First-principles data

According to DFT-r2SCAN, a substitutional Zr impurity at the Ti site (Zr_{Ti}) in antiperovskite InNTi₃ (8.33% Zr doping) (remark: doubtful: the cells may differ in a second way, such as a distortion that only some of them made, so their differences needn't come from the stated change) has a mean distance from the doped site to its 2 nearest neighbours of 2.296 Å.
At the DFT-r2SCAN level, a substitutional S impurity at the O site (S_{O}) in Ba₂O₆SnTi in Fm3̄m, no. 225 (substitution level 1/24) shows a mean distance from the doped site to its 2 nearest neighbours of 2.296 Å and a change in volume per atom of 3.432 %.
According to DFT-PBEsol, a substitutional P impurity at the O site (P_{O}) in cubic barium zirconate (8.33% P doping) has a mean distance from the doped site to its 2 nearest neighbours of 2.502 Å and a change in volume per atom of 8.076 %.
According to DFT-HSE06, a substitutional F impurity at the O site (F_{O}) (site 2 of 2) in Na₂O₆TeTi in R3, no. 146 (substitution level 1/18) (remark: doubtful: the result may have an error that comes from the set-up or the analysis) has a mean distance from the doped site to its 2 nearest neighbours of 2.129 Å.
At the DFT-r2SCAN level, a substitutional Si impurity at the O site (Si_{O}) (6-fold site) in T′-lanthanum cuprate in I4/mmm, no. 139 (substitution level 1/20) (remark: doubtful: the cell's symmetry or starting geometry may have kept it from a lower structure) shows a mean distance from the doped site to its 2 nearest neighbours of 1.748 Å and a change in volume per atom of 6.692 %.
At the HSE06+D3 level, a substitutional B impurity at the C site (B_{C}) (site 1 of 4) in pentafluorophenylsilver (AgC₆F₅) in Cmcm, no. 63 (8.33% B doping) shows a mean distance from the doped site to its 2 nearest neighbours of 1.539 Å and a change in volume per atom of 1.923 %.
At the DFT-HSE06 level, a substitutional P impurity at the O site (P_{O}) (site 3 of 3) in silica (SiO₂) in Ama2, no. 40 (substitution level 1/24) shows a mean distance from the doped site to its 2 nearest neighbours of 2.209 Å and a change in volume per atom of 1.205 %.
At the DFT-r2SCAN level, a substitutional F impurity at the O site (F_{O}) (next to 2 Ti) in ordered PbZr₀.₅Ti₀.₅O₃ in Pmm2, no. 25 (8.33% F doping) (remark: doubtful: the cells may differ in a second way, such as a distortion that only some of them made, so their differences needn't come from the stated change) shows a mean distance from the doped site to its 2 nearest neighbours of 2.294 Å.
According to DFT-r2SCAN, As substituting for O (2-fold site) in α-V2O5 in Pmmn (1 in 20) has a mean distance from the doped site to its 2 nearest neighbours of 1.793 Å and a change in volume per atom of 0.882 %.
At the DFT-r2SCAN level, a substitutional As impurity at the O site (As_{O}) in double perovskite strontium aluminum tantalate (substitution level 1/24) shows a mean distance from the doped site to its 2 nearest neighbours of 2.370 Å and a change in volume per atom of 6.926 %.
At the DFT-r2SCAN level, a substitutional Cd impurity at the Ga site (Cd_{Ga}) (2-fold site) in Ga₉Ni₂Sr in P6/mmm, no. 191 (substitution level 1/18) (remark: doubtful: the cell's symmetry or starting geometry may have kept it from a lower structure) shows a mean distance from the doped site to its 2 nearest neighbours of 2.445 Å.
At the DFT-PBEsol level, Cl substituting for F in LiWF6 in Fm-3m (1 in 24) shows a mean distance from the doped site to its 2 nearest neighbours of 2.400 Å and a change in volume per atom of 2.574 %.
At the DFT-r2SCAN level, a substitutional Mg impurity at the Au site (Mg_{Au}) in AuInO₄Ra₂ in P4/mmm, no. 123 (substitution level 1/4) (remark: doubtful: the cell's symmetry or starting geometry may have kept it from a lower structure) shows a mean distance from the doped site to its 2 nearest neighbours of 1.878 Å.
At the r2SCAN+rVV10 level, a substitutional Si impurity at the N site (Si_{N}) (next to 2 C) in FeC₆N₆H₈O₂ in C2/m, no. 12 (substitution level 1/12) shows a mean distance from the doped site to its 2 nearest neighbours of 1.848 Å and a change in volume per atom of 10.08 %.
According to DFT-r2SCAN, a substitutional As impurity at the Cu site (As_{Cu}) in copper nitride (Cu₃N) in Pm3̄m, no. 221 (16.7% As doping) has a mean distance from the doped site to its 2 nearest neighbours of 2.485 Å and a change in volume per atom of 6.024 %.
According to DFT-r2SCAN, a substitutional F impurity at the O site (F_{O}) (3-fold site) in MnNa₂O₆Te in R3, no. 146 (substitution level 1/24) (remark: doubtful: the result may have an error that comes from the set-up or the analysis) has a mean distance from the doped site to its 2 nearest neighbours of 2.150 Å.
According to r2SCAN+rVV10, a substitutional Hf impurity at the Ti site (Hf_{Ti}) in ClI₂Ti in Ama2, no. 40 (substitution level 1/8) (remark: doubtful) has a mean distance from the doped site to its 2 nearest neighbours of 2.487 Å.
According to DFT-HSE06, a substitutional Se impurity at the Br site (Se_{Br}) (4-fold site) in cesium tribromide (CsBr₃) in Pnma, no. 62 (substitution level 1/24) (remark: doubtful: the cells may differ in a second way, such as a distortion that only some of them made, so their differences needn't come from the stated change) has a mean distance from the doped site to its 2 nearest neighbours of 2.418 Å.
According to DFT-HSE06, Br substituting for Cl (site 2 of 3) in RbCl3 in P-1 (1 in 18) has a mean distance from the doped site to its 2 nearest neighbours of 2.391 Å.
At the DFT-r2SCAN level, a substitutional As impurity at the O site (As_{O}) (site 2 of 2) in BaO₃Sn₂ in C2/c, no. 15 (substitution level 1/18) shows a mean distance from the doped site to its 2 nearest neighbours of 2.601 Å and a change in volume per atom of 7.498 %.
At the DFT-HSE06 level, a substitutional C impurity at the B site (C_{B}) (4-fold site) in alpha-potassium octahydrotriborate (substitution level 1/12) shows a mean distance from the doped site to its 2 nearest neighbours of 1.095 Å and a change in volume per atom of 4.943 %.
At the rVV10 level, a substitutional Bi impurity at the Hg site (Bi_{Hg}) in mercury(II) cyanamide (HgCN₂) in P2₁/c, no. 14 (substitution level 1/8) (remark: doubtful: a label or description may not fit the structure that was computed) shows a mean distance from the doped site to its 2 nearest neighbours of 2.384 Å.
According to DFT-r2SCAN, a substitutional Cd impurity at the In site (Cd_{In}) (site 3 of 3) in In₆Ni in P4/mmm, no. 123 (substitution level 1/24) has a mean distance from the doped site to its 2 nearest neighbours of 2.727 Å.
At the DFT-r2SCAN level, a substitutional Se impurity at the Br site (Se_{Br}) in Br₆Cs₂GePb in Fm3̄m, no. 225 (16.7% Se doping) shows a mean distance from the doped site to its 2 nearest neighbours of 2.673 Å and a change in volume per atom of -2.520 %.
According to DFT-r2SCAN, a substitutional S impurity at the O site (S_{O}) (site 3 of 4) in O₈Si₃Ti in P3, no. 143 (substitution level 1/24) has a mean distance from the doped site to its 2 nearest neighbours of 2.210 Å and a change in volume per atom of -2.473 %.
According to DFT-r2SCAN, Bi substituting for Sn in Sn6SiO8 in F-43m (8.33% Bi) has a mean distance from the doped site to its 2 nearest neighbours of 2.170 Å and a change in volume per atom of -0.841 %.
At the DFT-PBEsol level, Cl substituting for Se in a sheet of TeSe2 (1 in 24) (remark: doubtful: the result may have an error that comes from the set-up or the analysis) shows a mean distance from the doped site to its 2 nearest neighbours of 2.757 Å.
At the DFT-HSE06 level, a substitutional Zn impurity at the Cu site (Zn_{Cu}) in copper aluminum diselenide (CuAlSe₂) in P4₂/m, no. 84 (substitution level 1/8) (remark: doubtful: the cell's symmetry or starting geometry may have kept it from a lower structure) shows a mean distance from the doped site to its 2 nearest neighbours of 2.658 Å.
At the DFT-r2SCAN level, a substitutional Fe impurity at the Pd site (Fe_{Pd}) in delafossite CoO₂Pd in R3̄m, no. 166 (substitution level 1/7) (remark: doubtful: the run may have ended in a false, metastable or unconverged electronic or spin state) shows a mean distance from the doped site to its 2 nearest neighbours of 1.932 Å and a change in volume per atom of -0.277 %.
At the DFT-r2SCAN level, Zn substituting for Ga in BaMnGa3 in P4/mmm (1 in 18) shows a mean distance from the doped site to its 2 nearest neighbours of 2.491 Å and a change in volume per atom of 0.175 %.
According to DFT-HSE06, a substitutional F impurity at the O site (F_{O}) (5-fold site) in AuCoNa₂O₄ in Amm2, no. 38 (substitution level 1/16) (remark: not the ground state; doubtful: a label or description may not fit the structure that was computed) has a mean distance from the doped site to its 2 nearest neighbours of 2.171 Å.
At the DFT-r2SCAN level, S substituting for O (next to 1 H and 1 P) in ferroelectric RbH2PO4 in Fdd2 (1 in 16) (remark: doubtful) shows a mean distance from the doped site to its 2 nearest neighbours of 1.969 Å.